DFT results

compound, functional, remark, result
amorphous Al93Si7 oxynitride with 39% N, r2SCAN+rVV10, a learned potential made the glass, mass density 3.064 g/cm^3; modulus of elasticity 193 GPa; mean cation coordination number 4.22; avg. bond length 1.830 Å; formation energy -2.41 eV per atom
"non-crystalline AlSiOxNy (Al:Si = 62:38, O:N = 81:19)", r2SCAN with HSE06's shift, a learned potential made the glass, calculated Tauc gap 5.50 eV; real part of the refractive index at 633 nm 1.702
amorphous Si37Ge21Ag5Se37, r2SCAN+rVV10, a learned potential made the glass, mass density 4.187 g/cm^3; modulus of elasticity 52.0 GPa; mean coordination number 3.46; avg. bond length 2.434 Å; formation energy -0.0478 eV per atom
Ge5Te89Se6 glass, r2SCAN with HSE06's shift, a learned potential made the glass, real part of the refractive index at 1550 nm 4.742
In18Te52S30 glass, r2SCAN+rVV10, a learned potential made the glass, mass density 5.182 g/cm^3; modulus of elasticity 25.6 GPa; mean coordination number 2.94; avg. bond length 2.686 Å; formation energy -0.188 eV per atom
amorphous Nb7W5Te88 oxide, r2SCAN+rVV10, a learned potential made the glass, mass density 5.575 g/cm^3; modulus of elasticity 46.8 GPa; mean cation coordination number 4.24; avg. bond length 1.959 Å; formation energy -1.31 eV per atom
(Nb2O5)0.058(ZrO2)0.106(TeO2)0.836 glass, r2SCAN, a learned potential made the glass, total dielectric constant (electronic + ionic) 24.3
Ge11Si5Te84 glass, r2SCAN with HSE06's shift, a learned potential made the glass, real part of the refractive index at 1550 nm 4.190
(HfO2)0.852(Al2O3)0.093(TiO2)0.055 glass, r2SCAN with HSE06's shift, a learned potential made the glass, calculated Tauc gap 4.71 eV; real part of the refractive index at 633 nm 2.055
Al0.7Si0.3O1.004N0.43 glass, r2SCAN, a learned potential made the glass, total dielectric constant (electronic + ionic) 8.74
amorphous As50Sb12Se38, r2SCAN+rVV10, a learned potential made the glass, mass density 4.731 g/cm^3; modulus of elasticity 18.3 GPa; mean coordination number 2.64; avg. bond length 2.512 Å; formation energy -0.00480 eV per atom
(SiO2)0.883(Li2O)0.117 glass, r2SCAN+rVV10, a learned potential made the glass, mass density 2.285 g/cm^3; modulus of elasticity 63.3 GPa; mean cation coordination number 3.92; avg. bond length 1.689 Å; formation energy -2.90 eV per atom
Ge37As24Te39 glass, r2SCAN with HSE06's shift, a learned potential made the glass, real part of the refractive index at 1550 nm 4.670
(HfO2)0.678(ZrO2)0.23(La2O3)0.093 glass, r2SCAN, a learned potential made the glass, total dielectric constant (electronic + ionic) 22.6
amorphous Hf60Ba40 oxynitride with 50% N, r2SCAN+rVV10, a learned potential made the glass, mass density 7.585 g/cm^3; modulus of elasticity 75.8 GPa; mean cation coordination number 5.62; avg. bond length 2.425 Å; formation energy -2.47 eV per atom
amorphous Sb30Ge12Te58, r2SCAN with HSE06's shift, "a learned potential made the glass; this method failed a lab check: Tauc gap, between like materials", calculated Tauc gap 0.641 eV
Ga15Si13Sb41Te31 glass, r2SCAN with HSE06's shift, "a learned potential made the glass; this method failed a lab check: Tauc gap, between like materials", calculated Tauc gap 0.505 eV
(SnO2)0.528(ZnO)0.228(WO3)0.207(Ga2O3)0.036 glass, r2SCAN, a learned potential made the glass, total dielectric constant (electronic + ionic) 14.0
amorphous As35Ge9S56, r2SCAN with HSE06's shift, a learned potential made the glass, real part of the refractive index at 1550 nm 2.410
amorphous In82Sn10W8 oxide, r2SCAN with HSE06's shift, a learned potential made the glass, calculated Tauc gap 2.57 eV; real part of the refractive index at 633 nm 2.116
(SrO)0.494(Ta2O5)0.235(HfO2)0.272 glass, r2SCAN with HSE06's shift, a learned potential made the glass, calculated Tauc gap 5.29 eV; real part of the refractive index at 633 nm 1.923
(Ta2O5)0.407(HfO2)0.4(Nb2O5)0.074(MgO)0.119 glass, r2SCAN, a learned potential made the glass, total dielectric constant (electronic + ionic) 18.8
amorphous Ga30Ge20Te50, r2SCAN, a learned potential made the glass, total dielectric constant (electronic + ionic) 19.2
Ge38As14Se48 glass, r2SCAN, a learned potential made the glass, total dielectric constant (electronic + ionic) 15.6
amorphous Ti72Ta15Zn13 oxide, r2SCAN+rVV10, a learned potential made the glass, mass density 5.001 g/cm^3; modulus of elasticity 124 GPa; mean cation coordination number 5.64; avg. bond length 1.964 Å; formation energy -3.09 eV per atom
Y0.36Al0.27La0.27Sr0.1O1.055N0.264 glass, r2SCAN with HSE06's shift, a learned potential made the glass, calculated Tauc gap 3.81 eV; real part of the refractive index at 633 nm 2.032
Ge8Si12Se56.8S23.2 glass, a learned potential, -, mass density 3.198 g/cm^3; number density 31.33 atoms/nm³; mean coordination number 2.404
(HfO2)0.644(La2O3)0.13(WO3)0.226 glass, r2SCAN with HSE06's shift, a learned potential made the glass, calculated Tauc gap 4.24 eV; real part of the refractive index at 633 nm 2.041
(SiO2)0.644(Al2O3)0.13(TiO2)0.226 glass, r2SCAN, a learned potential made the glass, total dielectric constant (electronic + ionic) 6.48
amorphous As22Ge17S37Se24, r2SCAN+rVV10, a learned potential made the glass, mass density 3.491 g/cm^3; modulus of elasticity 15.6 GPa; mean coordination number 2.56; avg. bond length 2.323 Å; formation energy -0.159 eV per atom
amorphous Zr50Al34Hf16 oxide, r2SCAN, a learned potential made the glass, total dielectric constant (electronic + ionic) 18.7
(HfO2)0.852(La2O3)0.093(MgO)0.055 glass, r2SCAN+rVV10, a learned potential made the glass, mass density 8.567 g/cm^3; modulus of elasticity 132 GPa; mean cation coordination number 6.41; avg. bond length 2.184 Å; formation energy -3.71 eV per atom